Calculated properties

According to r²SCAN+rVV10, NaH4WNS4 (I-4) has an average volume per atom of 18.3 Å^3/atom.